{"compound": "MoN", "space_group": "Pnma", "system": "Be migration by the vacancy mechanism, on Mo's site, paired with a vacancy of Mo, axes b < c < a, rich limits set by the pure elements or spontaneous vacancies, ignoring other compounds", "method": "PBEsol on r2SCAN geometries", "remark": "the same calculation in r2SCAN missed its lab check; the perfect host can distort, which makes this less sure; a structure wasn't relaxed in its final electronic state; diffusion in real samples may be far faster", "activation energy of diffusion with equilibrium vacancies (Mo-rich) [eV]": 3.31, "activation energy of diffusion with equilibrium vacancies (N-rich) [eV]": 2.24}
{"compound": "tantalum nitride", "space_group": "P-6m2, hexagonal", "system": "vacancy-assisted Fe migration, on Ta's site, paired with a vacancy of Ta, rich limits set by the pure elements or spontaneous vacancies, ignoring other compounds", "method": "PBEsol on r2SCAN geometries", "remark": "the same calculation in r2SCAN missed its lab check; diffusion in real samples may be far faster", "activation energy of diffusion with equilibrium vacancies (Ta-rich) [eV]": 6.54, "activation energy of diffusion with equilibrium vacancies (N-rich) [eV]": 3.87}
{"compound": "dinickel silicide", "space_group": "Pnma, orthorhombic", "system": "vacancy-assisted Ti migration, on Ni's site, paired with a vacancy of Ni, axes b < a < c, rich limits set by the pure elements or spontaneous vacancies, ignoring other compounds", "method": "RPBE on r2SCAN geometries", "remark": "the same calculation in r2SCAN missed its lab check; diffusion in real samples may be far faster", "activation energy of diffusion with equilibrium vacancies (Ni-rich) [eV]": 2.42, "activation energy of diffusion with equilibrium vacancies (Si-rich) [eV]": 1.65}
{"compound": "platinum dialuminide", "space_group": "Fm-3m, cubic", "system": "vacancy-assisted Re migration, on Al's site, paired with a vacancy of Al, rich limits set by the pure elements or spontaneous vacancies, ignoring other compounds", "method": "PBEsol on r2SCAN geometries", "remark": "the same calculation in r2SCAN missed its lab check; a structure wasn't relaxed in its final electronic state; diffusion in real samples may be far faster", "activation energy of diffusion with equilibrium vacancies (Pt-rich) [eV]": 2.87, "activation energy of diffusion with equilibrium vacancies (Al-rich) [eV]": 4.17}
{"compound": "ditantalum nitride", "space_group": "P-31m, trigonal", "system": "vacancy-assisted Ga migration, on Ta's site, paired with a vacancy of Ta, rich limits set by the pure elements or spontaneous vacancies, ignoring other compounds", "method": "RPBE on r2SCAN geometries", "remark": "the same calculation in r2SCAN missed its lab check; diffusion in real samples may be far faster", "activation energy of diffusion with equilibrium vacancies (Ta-rich) [eV]": 5.26, "activation energy of diffusion with equilibrium vacancies (N-rich) [eV]": 4.09}
{"compound": "Ti₂AlN", "space_group": "P6₃/mmc, hexagonal", "system": "vacancy-assisted Mg migration, on Al's site, paired with a vacancy of Al", "method": "PBEsol on r2SCAN geometries", "remark": "the same calculation in r2SCAN missed its lab check; diffusion in real samples may be far faster", "activation energy of diffusion with equilibrium vacancies (against bulk Al) [eV]": 3.99}
{"compound": "RuTi", "space_group": "Pm-3m, cubic", "system": "vacancy-assisted Rh migration, on Ru's site, paired with a vacancy of Ru, rich limits set by the pure elements or spontaneous vacancies, ignoring other compounds", "method": "DFT (r2SCAN)", "remark": "this method missed its lab check; an upper bound; diffusion in real samples may be far faster", "activation energy of diffusion with equilibrium vacancies (Ru-rich) [eV]": 7.06, "activation energy of diffusion with equilibrium vacancies (Ti-rich) [eV]": 5.36}
{"compound": "ruthenium monosilicide", "space_group": "Pm-3m, cubic", "system": "vacancy-assisted Co migration, on Si's site, paired with a vacancy of Si, rich limits set by the pure elements or spontaneous vacancies, ignoring other compounds", "method": "RPBE on r2SCAN geometries", "remark": "the same calculation in r2SCAN missed its lab check; a structure wasn't relaxed in its final electronic state; may not be converged with the cell's size; diffusion in real samples may be far faster", "activation energy of diffusion with equilibrium vacancies (Ru-rich) [eV]": 2.75, "activation energy of diffusion with equilibrium vacancies (Si-rich) [eV]": 3.22}
{"compound": "diniobium nitride", "space_group": "P-31m, trigonal", "system": "vacancy-assisted Au migration, on Nb's site, paired with a vacancy of Nb, rich limits set by the pure elements or spontaneous vacancies, ignoring other compounds", "method": "RPBE on r2SCAN geometries", "remark": "the same calculation in r2SCAN missed its lab check; diffusion in real samples may be far faster", "activation energy of diffusion with equilibrium vacancies (Nb-rich) [eV]": 5.41, "activation energy of diffusion with equilibrium vacancies (N-rich) [eV]": 4.19}
{"compound": "OsAl", "space_group": "Pm-3m, cubic", "system": "vacancy-assisted Sn migration, on Os's site, paired with a vacancy of Os, rich limits set by the pure elements or spontaneous vacancies, ignoring other compounds", "method": "PBEsol on r2SCAN geometries", "remark": "the same calculation in r2SCAN missed its lab check; an upper bound; diffusion in real samples may be far faster", "activation energy of diffusion with equilibrium vacancies (Os-rich) [eV]": 4.34, "activation energy of diffusion with equilibrium vacancies (Al-rich) [eV]": 3.64}
{"compound": "Ti₂CN", "space_group": "I4₁/amd, tetragonal", "system": "diffusion of Ti-site Ni via Ti vacancies, an ordered alloy", "method": "PBEsol on r2SCAN geometries", "remark": "the same calculation in r2SCAN missed its lab check; diffusion in real samples may be far faster", "activation energy of diffusion with equilibrium vacancies (against bulk Ti) [eV]": 9.28}
{"compound": "HfB2", "space_group": "P6/mmm", "system": "Be migration by the vacancy mechanism, on Hf's site, paired with a vacancy of Hf, rich limits set by the pure elements or spontaneous vacancies, ignoring other compounds", "method": "RPBE on r2SCAN geometries", "remark": "the same calculation in r2SCAN missed its lab check; may not be converged with the cell's size; diffusion in real samples may be far faster", "activation energy of diffusion with equilibrium vacancies (Hf-rich) [eV]": 8.78, "activation energy of diffusion with equilibrium vacancies (B-rich) [eV]": 5.85}